DFT results

Q: What does PBEsol+D3 give for Cd5ZnO6 (C2/m, No. 12) (remark: doubtful: it includes the strain energy of another functional's geometry)?
A: The formation energy is -1.22 eV per atom.

Task: estimate the OFR2 result for Hf2TaPt9 (P4/mmm).
Answer: DOS within ~0.4 eV of E_F 0.627 states/eV per atom

Task: estimate the r2SCAN+rVV10 result for a neutral N-on-C antisite defect (N_C) in CoAg3C6N6 (P-31m, No. 162) (32-atom simulation cell, with respect to the elemental phases) (remark: doubtful: it includes the strain energy of another functional's geometry).
Answer: E_f 0.43 eV

Q: What does DFT-r2SCAN give for a (100)-oriented Ti2VSi2 surface (P4/mbm, No. 127) (9.6 Å thick film) (remark: doubtful)?
A: The γ_surf is 2.58 J/m².

Q: What does DFT-PBEsol give for substitutional Pd on the Ir site (Pd_Ir) (next to 6 Ir and 6 Ta) in Ta4Ir5 (I4/mmm, No. 139) (1-in-15 replacement)?
A: The DOS within ~0.4 eV of E_F is 0.677 states/eV per atom.

Task: estimate the BEEF-vdW result for the (010) surface of Mg2Cd3Se2Te3 (Cm) (6.7 Å film).
Answer: ionization energy 5.75 eV

Task: estimate the r2SCAN-L result for A15 Nb3Ge.
Answer: DOS within ~0.4 eV of E_F 1.092 states/eV per atom

Task: estimate the DFT-r2SCAN result for Pt substituting for Ir in YIrZn (Cmcm) (1 in 12).
Answer: DOS within ~0.4 eV of E_F 0.452 states/eV per atom

Task: estimate the WC result for a (010)-oriented Hf3NbCN2 surface (Imm2, No. 44) (11.3 Å thick film).
Answer: DOS within ~0.2 eV of E_F 0.489 states/eV per atom

Task: estimate the HISS result for a (110)-oriented zircon-type EuCrO4 surface (5.2 Å thick film).
Answer: largest local spin magnetic moment μ_spin 6.706 μB

Q: What does DFT-PBEsol give for the neutral H interstitial (H_i) in Mg5NiO6 (C2/m, No. 12) (36-atom simulation cell, with respect to the elemental phases)?
A: The E_f is 1.36 eV.

Q: What does DFT-r2SCAN give for O substituting for N (site 2 of 4) in Ta2WMo3N4 (P4mm) (1 in 16)?
A: The DOS within ~0.4 eV of E_F is 0.310 states/eV per atom.

Task: estimate the TM result for a neutral vacancy on the Ga sublattice (V_Ga) (next to 3 As and 1 Sb) in Ga6P2AsSb3 (P3m1, No. 156) (36-atom simulation cell, with respect to the elemental phases) (remark: doubtful: it includes the strain energy of another functional's geometry).
Answer: E_f 2.44 eV

Q: What does OFR2 give for Ti3Si (Cmcm, No. 63)?
A: The DOS within ~0.4 eV of E_F is 0.976 states/eV per atom.

Task: estimate the DFT-HSE06 result for a (11-20)-oriented LuTlS2 surface (R-3m, No. 166) (5.8 Å thick film).
Answer: conduction band minimum below the vacuum level 2.84 eV

Task: estimate the DFT (LDA) result for Pb5SnS5Te (P3m1, No. 156).
Answer: calculated energy separation between the highest filled and lowest empty states 0.041 eV